Computed values

[DFT (r2SCAN)] TiS2 in P-3m1: ε_inf = 14.87, frequency of the lowest-lying optic mode at the zone centre = 111 cm^-1, highest Γ-point phonon frequency including LO–TO splitting = 393 cm^-1, mean infrared-active phonon frequency = 112 cm^-1; vs expt.: electronic permittivity = 13.7 (in the basal plane, infrared reflectivity)
[r2SCAN+rVV10] MnAl2Te4 in I-4: E_f = -0.55 eV/atom
[DFT (r2SCAN)] Th3CO in P3m1, No. 156 (remark: the magnetic order is undecided): largest local moment = 0.07 μB, μ_0M_s = 0.05 T, abs(P(EF)) = 27 %
[DFT (r2SCAN)] full-Heusler YPd2Sb: theoretical density = 9.05 g/cm3, E_compound − E_competing phases = 118 meV/atom, cohesive energy per atom = 4.61 eV/atom, total DOS at the Fermi energy = 0.29 per eV per atom
[r2SCAN+rVV10] ErNiSi2 in Cmcm, No. 63: free-carrier plasma frequency along the direction where it is highest = 5.20 eV, range of the plasma energy ħω_p over all directions (highest minus lowest) = 1.34 eV
[linear response in PBEsol] Zr2ReAg in P4/mmm, No. 123: λe-ph = 0.70
[r2SCAN+rVV10] UO3 in Pm-3m: frequency of the lowest-lying optic mode at the zone centre = 192 cm^-1, highest Γ-point phonon frequency including LO–TO splitting = 808 cm^-1, mean infrared-active phonon frequency = 342 cm^-1
[r2SCAN, of the electrons alone, at long wavelengths] LuRhF6 in R-3, No. 148: optical refractive index = 1.625, optical birefringence = 0.043
[r2SCAN+rVV10] LiGeClF2 in P21/m: atomic volume = 16.5 Å3/atom
[DFT (PBEsol)] K3RhAs in P4/nmm, No. 129, wavelength: 633, thickness: 10: b* = 4, metric chroma (C*) = 6, integrated solar absorptance A_sol of an optically flat surface = 48 %, visible light transmittance of a film 10 nm thick = 65 %, width of the photon-energy interval showing hyperbolic behaviour = 0.00 eV, difference in reflectivity between polarization directions at a wavelength of 633 nm = 14 points
[DFT (r2SCAN)] TbSc4S5 in I4/m (remark: 4f moments left out): total magnetic moment per atom = 0.00 Bohr magnetons per atom
[hybrid DFT (HSE06)] InTiO3 in P-31m: computed VBM–CBM gap = 3.30 eV